First-principles data

| compound | system | method | remark | result |
|---|---|---|---|---|
| HBr/m-HfO2(-111) at a coverage of 6.9 HBr per nm², starting from the clean surface | 1.31 nm² surface cell | r²SCAN+rVV10 | a rebuilt layer, which a real surface needn't reach | mean Bader charge per added hydrogen atom bonded to 1 O 0.62 e; mean bonded H-O interatomic distance, added H attached to 1 O 0.986 Å |
| surface formed by adsorbing HCl on bare MgO(100) at an areal density of 8.5 nm⁻² | 1.41 nm² surface cell | r²SCAN+rVV10 | a rebuilt layer, which a real surface needn't reach | average Bader effective charge of introduced Cl bonded to 2 Mg, at least one at a height exceeding 0.6 Å above that Cl -0.86 e; mean Cl–Mg bond distance for added Cl coordinated to 2 Mg and lying more than 0.6 Å below at least one of them 2.428 Å |
| fully dehydroxylated, siloxane-bridged α-quartz SiO2(0001) following uptake of 2.8 HCl/nm² on the clean surface | 1.44 nm² surface cell | r²SCAN+rVV10 | a rebuilt layer, which a real surface needn't reach | mean Bader charge per added hydrogen atom bonded to 1 O 0.64 e; mean bonded H-O interatomic distance, added H attached to 1 O 0.972 Å |
| molybdenum (110) surface, bare before adsorption, with 10.7 × 10¹⁴ Cl atoms/cm² adsorbed | 0.84 nm² surface cell | r²SCAN+rVV10 | - | mean Bader charge per added chlorine atom bonded to 3 Mo -0.54 e; mean bonded Cl-Mo interatomic distance, added Cl attached to 3 Mo 2.483 Å |
| HCl/m-ZrO2(-111) at a coverage of 1.5 HCl per nm², starting from the clean surface | 1.33 nm² surface cell | r²SCAN+rVV10 | - | mean Bader charge per added chlorine atom bonded to 1 Zr -0.73 e; mean bonded Cl-Zr interatomic distance, added Cl attached to 1 Zr 2.588 Å |
| tungsten (110) surface, bare before adsorption, with 3.5 × 10¹⁴ H atoms/cm² adsorbed | 0.85 nm² surface cell | r²SCAN+rVV10 | - | mean Bader charge per added hydrogen atom bonded to 3 W -0.50 e; mean bonded H-W interatomic distance, added H attached to 3 W 1.991 Å |
| initially bare amorphous Al2O3, after adsorbing 14.4 HCl per nm² | 1.11 nm² cell | r²SCAN+rVV10 | a rebuilt layer, which a real surface needn't reach; one patch of a glass that a learned potential made | mean Bader charge per added hydrogen atom bonded to 1 O 0.64 e; mean bonded H-O interatomic distance, added H attached to 1 O 0.983 Å |
| Si(110), with one H on each top Si atom, after adsorbing 3.2 HF per nm² | 1.25 nm² cell | r²SCAN+rVV10 | a rebuilt layer, which a real surface needn't reach | mean Bader charge per added hydrogen atom bonded to 1 Si -0.67 e; mean bonded H-Si interatomic distance, added H attached to 1 Si 1.482 Å |
| initially clean bixbyite Y2O3(111) with 3.1 O atoms per nm² each replaced by 2 Cl | 1.94 nm² surface cell | r²SCAN+rVV10 | a rebuilt layer, which a real surface needn't reach | mean Bader charge per added chlorine atom bonded to 3 Y -0.77 e; mean bonded Cl-Y interatomic distance, added Cl attached to 3 Y 2.801 Å |
| initially bare amorphous InGaZnO4, after adsorbing 12.0 HCl per nm² | 1.16 nm² cell | r²SCAN+rVV10 | a rebuilt layer, which a real surface needn't reach; one patch of a glass that a learned potential made | mean Bader charge per added chlorine atom bonded to 1 In -0.60 e; mean bonded Cl-In interatomic distance, added Cl attached to 1 In 2.360 Å |
| aluminum (111) surface, bare before adsorption, with 4.8 × 10¹⁴ Br atoms/cm² adsorbed | 0.83 nm² surface cell | r²SCAN+rVV10 | a rebuilt layer, which a real surface needn't reach | mean Bader charge per added bromine atom bonded to 2 Al -0.83 e; mean bonded Br-Al interatomic distance, added Br attached to 2 Al 2.525 Å |
| monolayer MoS2 with 8.6 S atoms per nm² each replaced by 2 O | 1.40 nm² surface cell | r²SCAN+rVV10 | a rebuilt layer, which a real surface needn't reach | mean Bader charge per added oxygen atom bonded to 3 Mo -1.01 e; mean bonded O-Mo interatomic distance, added O attached to 3 Mo 2.055 Å |
| OH/H2O-terminated GaN(0001) (3:1, one ligand on every top Ga) after HF adsorption at 1.0 nm⁻² | 1.05 nm² surface cell | r²SCAN+rVV10 | the polar slab has an unscreened field; the starting surface has a lower form | mean Bader charge per added fluorine atom bonded to 1 Ga -0.77 e; mean bonded F-Ga interatomic distance, added F attached to 1 Ga 1.797 Å |
| bixbyite-type In2O3(111) with 3.4 HCl per nm² adsorbed on the clean surface | 1.78 nm² surface cell | r²SCAN+rVV10 | - | mean Bader charge per added hydrogen atom bonded to 1 O 0.60 e; mean bonded H-O interatomic distance, added H attached to 1 O 0.974 Å |
| initially bare cubic TaN(100), after adsorbing 20.8 Cl per nm² | 0.77 nm² cell | r²SCAN+rVV10 | a rebuilt layer, which a real surface needn't reach; r2SCAN+rVV10's magnetism here may be an artefact; the slab may be too thin; the starting surface has a lower form | average Bader effective charge of introduced Cl bonded to 2 Ta, at least one at a height exceeding 0.6 Å above that Cl -0.66 e; mean Cl–Ta bond distance for added Cl coordinated to 2 Ta and lying more than 0.6 Å below at least one of them 2.487 Å |
| initially bare RuO2(110) after substitution of 7.7 O per nm², each by 2 Cl | 1.18 nm² surface cell | r²SCAN+rVV10 | a rebuilt layer, which a real surface needn't reach; its electronic state is in doubt | mean Bader charge per added chlorine atom bonded to 2 Ru -0.39 e; mean bonded Cl-Ru interatomic distance, added Cl attached to 2 Ru 2.354 Å |
| initially bare Si0.5Ge0.5(100), with buckled dimers (p(2×2)), after adsorbing 3.3 HCl per nm² | 1.23 nm² surface cell | r²SCAN+rVV10 | one random arrangement of the alloy | mean Bader charge per added chlorine atom bonded to 1 Si -0.78 e; mean bonded Cl-Si interatomic distance, added Cl attached to 1 Si 2.075 Å |
| clean (110) surface of rutile-phase SnO2 following HCl adsorption to a coverage of 7.0 molecules/nm² | 1.29 nm² surface cell | r²SCAN+rVV10 | a rebuilt layer, which a real surface needn't reach; sensitive to the slab's thickness | mean Bader charge per added chlorine atom bonded to 1 Sn -0.59 e; mean bonded Cl-Sn interatomic distance, added Cl attached to 1 Sn 2.382 Å |
| initially pristine TiN (100), with 2.8 N per nm² replaced by O | 0.71 nm² surface cell | r²SCAN+rVV10 | - | mean Bader charge per added oxygen atom bonded to 5 Ti -1.45 e; mean bonded O-Ti interatomic distance, added O attached to 5 Ti 2.209 Å |
| initially bare anatase TiO2(101), after adsorbing 7.8 HF per nm² | 1.16 nm² cell | r²SCAN+rVV10 | a rebuilt layer, which a real surface needn't reach | mean Bader charge per added fluorine atom bonded to 1 Ti -0.67 e; mean bonded F-Ti interatomic distance, added F attached to 1 Ti 1.828 Å |
| 4H-SiC(0001), with one H on each top Si atom, after adsorbing 3.1 HF per nm² | 0.98 nm² surface cell | r²SCAN+rVV10 | a rebuilt layer, which a real surface needn't reach; on the hexagonally stacked one of this polytype's two terraces | mean Bader charge per added fluorine atom bonded to 1 Si -0.88 e; mean bonded F-Si interatomic distance, added F attached to 1 Si 1.608 Å |
| initially bare Ir(100), after adsorbing 20.4 H per nm² | 1.18 nm² cell | r²SCAN+rVV10 | - | mean Bader charge per added hydrogen atom bonded to 2 Ir -0.10 e; mean bonded H-Ir interatomic distance, added H attached to 2 Ir 1.765 Å |